Pr3TaO4Br6 (P63/m) by r²SCAN+rVV10 -> crystal density 6.15 g/cm3, signed distance to the hull of all other phases (positive above) 3 meV/atom
AuAsI (P-1) by r²SCAN+rVV10 -> crystal density 7.31 g/cm3, signed distance to the hull of all other phases (positive above) 32 meV/atom, E_coh 2.84 eV atom⁻¹
Ga2GeS (I-42d) by r²SCAN+rVV10 -> crystal density 4.65 g/cm3, signed distance to the hull of all other phases (positive above) 15 meV/atom, E_coh 3.67 eV atom⁻¹
Ca2Cu2HfS5 (C2/m) by r²SCAN+rVV10 -> crystal density 4.79 g/cm3, signed distance to the hull of all other phases (positive above) 7 meV/atom, E_coh 5.08 eV atom⁻¹
manganese hafnium sulfide MnHf3S8 (R-3m) by r²SCAN+rVV10 -> crystal density 5.36 g/cm3, signed distance to the hull of all other phases (positive above) 58 meV/atom, E_coh 5.51 eV atom⁻¹
intermetallic Zr2TcAl (Fm-3m) by DFT-r2SCAN -> crystal density 6.87 g/cm3, signed distance to the hull of all other phases (positive above) 92 meV/atom, E_coh 5.73 eV atom⁻¹, electronic density of states at the Fermi level N(EF) 0.49 per eV per atom
RhIr2 (Immm) by DFT-r2SCAN -> crystal density 19.24 g/cm3, signed distance to the hull of all other phases (positive above) -5 meV/atom, E_coh 6.59 eV atom⁻¹, electronic density of states at the Fermi level N(EF) 0.92 per eV per atom
Li2In2SiSe6 (Cc) by r²SCAN+rVV10 -> crystal density 4.47 g/cm3, signed distance to the hull of all other phases (positive above) -10 meV/atom, E_coh 3.57 eV atom⁻¹ [experiment: density = 4.489 g/cm³ (monoclinic, from X-ray cell)]
holmium rhodium antimonide HoRh6Sb4 (P-6m2) by DFT-r2SCAN -> crystal density 10.64 g/cm3, signed distance to the hull of all other phases (positive above) 2 meV/atom, electronic density of states at the Fermi level N(EF) 0.49 per eV per atom
intermetallic ThRh3Zn2 (P-3m1) by DFT-r2SCAN -> crystal density 11.40 g/cm3, signed distance to the hull of all other phases (positive above) 39 meV/atom, E_coh 4.86 eV atom⁻¹, electronic density of states at the Fermi level N(EF) 0.23 per eV per atom
BaAgO2 (Cmcm) by DFT-r2SCAN -> crystal density 6.36 g/cm3, signed distance to the hull of all other phases (positive above) 51 meV/atom, E_coh 4.20 eV atom⁻¹, electronic density of states at the Fermi level N(EF) 0.16 per eV per atom
La2Pd4Al3 (Cmce) by r²SCAN+rVV10 -> crystal density 7.60 g/cm3, signed distance to the hull of all other phases (positive above) 27 meV/atom, E_coh 5.02 eV atom⁻¹, electronic density of states at the Fermi level N(EF) 0.62 per eV per atom
InB3O6 (Ibam) by DFT-r2SCAN -> crystal density 4.37 g/cm3, signed distance to the hull of all other phases (positive above) 91 meV/atom, E_coh 6.13 eV atom⁻¹
barium antimonate (BaSb2O6) (P-31m) by DFT-r2SCAN -> crystal density 5.56 g/cm3, signed distance to the hull of all other phases (positive above) -155 meV/atom, E_coh 4.76 eV atom⁻¹
α-dibismuth trimolybdenum dodecaoxide by DFT-r2SCAN -> crystal density 6.21 g/cm3, signed distance to the hull of all other phases (positive above) -3 meV/atom, E_coh 5.18 eV atom⁻¹ [experiment: density = 5.95 g/cm³ (monoclinic, 298 K)]
Mg4Sb2Te (I-42d) by r²SCAN+rVV10 -> crystal density 4.64 g/cm3, signed distance to the hull of all other phases (positive above) 105 meV/atom, E_coh 2.73 eV atom⁻¹
BaGd2MgO5 (Immm) by DFT-r2SCAN -> crystal density 7.24 g/cm3, signed distance to the hull of all other phases (positive above) 10 meV/atom, E_coh 6.24 eV atom⁻¹
intermetallic TaFe3Ni12 (P4/mmm) by DFT-r2SCAN -> crystal density 9.79 g/cm3, signed distance to the hull of all other phases (positive above) 20 meV/atom, E_coh 5.02 eV atom⁻¹, electronic density of states at the Fermi level N(EF) 0.55 per eV per atom
barium tantalum oxide Ba4Ta2O9 (P63/m) by DFT-r2SCAN -> crystal density 6.59 g/cm3, signed distance to the hull of all other phases (positive above) -15 meV/atom, E_coh 6.52 eV atom⁻¹
ScSbO4 (Cmmm) by DFT-r2SCAN -> crystal density 5.39 g/cm3, signed distance to the hull of all other phases (positive above) -82 meV/atom
bcc molybdenum by DFT-r2SCAN -> crystal density 10.18 g/cm3, signed distance to the hull of all other phases (positive above) -2 meV/atom, E_coh 5.62 eV atom⁻¹, electronic density of states at the Fermi level N(EF) 0.55 per eV per atom [experiment: density = 10.2 g/cm³ (bc cubic, 293 K), cohesive energy = 157 kcal/mol (300 K)]
Tl3BS3 (P21/m) by r²SCAN+rVV10 -> crystal density 6.92 g/cm3, signed distance to the hull of all other phases (positive above) -13 meV/atom, E_coh 3.74 eV atom⁻¹
neodymium rhodium germanide NdRhGe2 (Cmcm) by DFT-r2SCAN -> crystal density 8.14 g/cm3, signed distance to the hull of all other phases (positive above) -4 meV/atom, electronic density of states at the Fermi level N(EF) 0.45 per eV per atom
SrCa(CO3)2 (Pmc21) by DFT-r2SCAN -> crystal density 3.34 g/cm3, signed distance to the hull of all other phases (positive above) 3 meV/atom, E_coh 6.06 eV atom⁻¹
intermetallic Zr6CoSn2 (P-62m) by DFT-r2SCAN -> crystal density 7.27 g/cm3, signed distance to the hull of all other phases (positive above) 0 meV/atom, E_coh 5.49 eV atom⁻¹, electronic density of states at the Fermi level N(EF) 0.91 per eV per atom
Al8Sb7N (F-43m) by DFT-r2SCAN -> crystal density 4.28 g/cm3, signed distance to the hull of all other phases (positive above) 251 meV/atom, E_coh 3.40 eV atom⁻¹, electronic density of states at the Fermi level N(EF) 0.17 per eV per atom
calcium rhodium germanide CaRh6Ge4 (P-6m2) by DFT-r2SCAN -> crystal density 9.29 g/cm3, signed distance to the hull of all other phases (positive above) -29 meV/atom, E_coh 5.27 eV atom⁻¹, electronic density of states at the Fermi level N(EF) 0.39 per eV per atom
TaPd (P4/nmm) by DFT-PBEsol -> crystal density 14.81 g/cm3, signed distance to the hull of all other phases (positive above) 4 meV/atom, electronic density of states at the Fermi level N(EF) 0.53 per eV per atom
aluminum tungsten technetium oxide Al7W12TcO48 (P1) by DFT-r2SCAN -> crystal density 5.10 g/cm3, signed distance to the hull of all other phases (positive above) 27 meV/atom, E_coh 6.39 eV atom⁻¹
erbium cobalt germanide Er2CoGe6 (Amm2) by r²SCAN+rVV10 -> crystal density 8.28 g/cm3, signed distance to the hull of all other phases (positive above) 34 meV/atom, electronic density of states at the Fermi level N(EF) 0.41 per eV per atom
yttrium niobium nitride YNbN2 (R-3m) by DFT-r2SCAN -> crystal density 7.10 g/cm3, signed distance to the hull of all other phases (positive above) 89 meV/atom, E_coh 6.59 eV atom⁻¹, electronic density of states at the Fermi level N(EF) 0.37 per eV per atom
Ca(SH)Br (P63mc), nonmagnetic calculation by r²SCAN+rVV10 -> crystal density 2.61 g/cm3, E_coh 3.79 eV atom⁻¹